Simulation summary

At the r²SCAN+D3(BJ) level, a sheet of ZrSHCl (space group R3m) (1-layer slab) shows a CBM effective mass of 2.47 m_e.
According to PBEsol+D3(BJ), K₂CdGeSe₂S₂ (space group C2) (remark: doubtful) has a CBM effective mass of 0.53 m_e.
At the HISS level, NiSiSe (space group Pca2₁) shows a CBM effective mass of 0.59 m_e.
At the HSE06 hybrid DFT level, Ag₃Bi₃ZrS₈ (space group R3̄m) (remark: doubtful) shows a CBM effective mass of 0.26 m_e.
At the DFT-LDA level, SnSSe (space group P6₃mc) shows a CBM effective mass of 0.32 m_e.
At the rVV10 level, a sheet of TiSnPtSe₆ (space group P312) (2L) shows a CBM effective mass of 0.84 m_e.
At the HSE06+D3 level, a sheet of HfPt₂S₆ (space group R3̄) (2L) shows a CBM effective mass of 0.84 m_e.
At the rev-vdW-DF2 level, a sheet of tetragonal BiOCl (2L) shows a CBM effective mass of 0.28 m_e.
According to r2SCAN meta-GGA, BaSrCa₄O₆ (space group C2/m) (remark: doubtful) has a CBM effective mass of 0.65 m_e.
According to r2SCAN meta-GGA, Sr₂Ca₄SeTe₅ (space group C2/m) (remark: doubtful) has a CBM effective mass of 0.37 m_e.
According to r2SCAN meta-GGA, Cd2SnS4 (space group I-42m) has a CBM effective mass of 0.25 m_e.
At the GGA-PBEsol level, Ba₃CaLa₂Nb₂O₁₂ (space group Pm) (remark: doubtful) shows a CBM effective mass of 1.06 m_e.
At the r²SCAN+rVV10 level, SrCrO4 (space group I41/a) shows a CBM effective mass of 2.12 m_e.
At the mBJ level, NaLiCa₂In₂F₁₂ (space group P3) shows a CBM effective mass of 0.84 m_e.
According to r²SCAN+D3(BJ), a sheet of CoAsO4 (space group C2/m) (4 layers) has a CBM effective mass of 0.85 m_e.
At the r2SCAN meta-GGA level, Cu₃AgCd₂I₈ (space group C2) shows a CBM effective mass of 0.26 m_e.